copper indium oxide Cu₃In₃O₈ in #14, for T = 300 K; r²SCAN; third-order force as a percentage of the second-order force for classical thermal displacements 17; percentage of the inverse lifetime of heat-carrying phonons due to four-phonon collisions 5; percent of lattice heat conduction due to interband phonon tunneling 6